First-principles data

Compound; Symmetry; Case; Functional; Remark; Result
α-quartz SiO₂; P3₂21, No. 154; B_Si–Liᵢ pair, charge +1, spin 1/2, about C1 symmetry, nucleus: B with 3 O at 1.35 to 1.41 Å, part of the defect, 2.49 Å from the atom with the most spin; DD-PBE0 on HSE06 geometries; -; "isotropic hyperfine parameter a for ¹¹B -0.19 MHz; axial part b of the boron-11 hyperfine tensor (where A∥ = a + 2b) 1.33 MHz; CQ(¹¹B) 3.68 MHz; ∫(ρ↑ − ρ↓) dV over the atom's Voronoi cell -0.002 electrons"
MgO; -; B_Mg–F_O pair, charge -1, spin 1/2, about Cs symmetry, nucleus: B with 1 O at 1.41 Å and 3 Mg at 2.25 to 2.50 Å, part of the defect and with the most spin; DD-PBE0 on HSE06 geometries; -; "isotropic hyperfine parameter a for ¹¹B 232 MHz; axial part b of the boron-11 hyperfine tensor (where A∥ = a + 2b) 43.1 MHz; CQ(¹¹B) 4.19 MHz; ∫(ρ↑ − ρ↓) dV over the atom's Voronoi cell 0.647 electrons"
BN; F-43m, No. 216; Co_B center, charge +1, spin 1/2, about Cs symmetry, nucleus: B with 4 N at 1.55 to 1.56 Å, 2.64 Å from the atom with the most spin, mean of 2 alike; DFT-HSE06; in a test radical the isotropic part was over 25% off the all-electron value; "isotropic hyperfine parameter a for ¹¹B 6.16 MHz; axial part b of the boron-11 hyperfine tensor (where A∥ = a + 2b) 1.33 MHz"
AlN; -; B_Al–Y_Al pair, charge +1, spin 1/2, about Cs symmetry, nucleus: B with 3 N at 1.46 to 1.53 Å, part of the defect, 2.82 Å from the atom with the most spin; r2SCAN on HSE06 geometries; in a test radical the isotropic part was over 25% off the all-electron value; "isotropic hyperfine parameter a for ¹¹B 0.96 MHz; axial part b of the boron-11 hyperfine tensor (where A∥ = a + 2b) 0.50 MHz"
4H-SiC; P63mc; B on C's site next to Cl on C's site, 4H polytype, charge +1, spin 1/2, on the hexagonal site of C and the quasi-cubic site of C, about Cs symmetry, nucleus: B with 4 Si at 1.85 to 1.94 Å, part of the defect, 5.39 Å from the atom with the most spin; DD-PBE0 on HSE06 geometries; -; "isotropic hyperfine parameter a for ¹¹B -0.05 MHz; axial part b of the boron-11 hyperfine tensor (where A∥ = a + 2b) 0.14 MHz; CQ(¹¹B) -0.44 MHz; ∫(ρ↑ − ρ↓) dV over the atom's Voronoi cell 0.001 electrons"
wurtzite GaN; P63mc; B on Ga's site next to Fe on Ga's site, charge -1, spin 2, about C1 symmetry, nucleus: B with 4 N at 1.59 to 1.70 Å, part of the defect, 3.13 Å from the atom with the most spin; PBEsol on HSE06 geometries; -; "isotropic hyperfine parameter a for ¹¹B 0.47 MHz; axial part b of the boron-11 hyperfine tensor (where A∥ = a + 2b) 0.75 MHz; CQ(¹¹B) -0.66 MHz; ∫(ρ↑ − ρ↓) dV over the atom's Voronoi cell 0.006 electrons"